DFT results

formula	space group	theory	remark	result
Rb$_2$ZrS$_4$	Pbca	HSE06 hybrid DFT	-	calculated lowest direct bandgap 2.85 eV; calculated band gap including spin-orbit coupling 2.85 eV
BaSn2O3	Pnn2	HSE06 hybrid DFT	-	calculated lowest direct bandgap 2.03 eV; calculated band gap including spin-orbit coupling 1.24 eV; calculated smallest direct gap including spin–orbit coupling (SOC) 2.02 eV
BiMoF$_6$	R$\bar{3}$	HSE06 hybrid DFT	-	calculated lowest direct bandgap 3.73 eV
K3Np2TiS6	C2/m	HSE06 hybrid DFT	-	calculated lowest direct bandgap 1.38 eV
SmHS	P$\bar{6}$m2	HSE06 hybrid DFT	4f levels left out	calculated lowest direct bandgap 3.06 eV
RbGd$_2$AgS$_4$	Cmcm	HSE06 hybrid DFT	-	calculated lowest direct bandgap 2.36 eV
Rb$_2$Pb$_3$Br$_8$	C2/m	r²SCAN+rVV10	-	calculated lowest direct bandgap 3.47 eV; calculated band gap including spin-orbit coupling 2.90 eV
KCeBr5	C2/c	HSE06 hybrid DFT	-	calculated lowest direct bandgap 2.24 eV; calculated band gap including spin-orbit coupling 2.09 eV; calculated smallest direct gap including spin–orbit coupling (SOC) 2.09 eV
Zr$_2$Pt$_2$SnGe	Pm	HSE06 hybrid DFT	-	calculated lowest direct bandgap 1.41 eV; calculated band gap including spin-orbit coupling 1.27 eV; calculated smallest direct gap including spin–orbit coupling (SOC) 1.27 eV
Ce2CdN2Te2	P42/nmc	r2SCAN meta-GGA	-	calculated lowest direct bandgap 0.67 eV; calculated band gap including spin-orbit coupling 0.42 eV
CuFeCrO4	P4122	HSE06 hybrid DFT	-	calculated lowest direct bandgap 3.18 eV
Ag$_2$Ge$_3$Br$_8$	C2/m	HSE06 hybrid DFT	-	calculated lowest direct bandgap 2.96 eV; calculated band gap including spin-orbit coupling 2.75 eV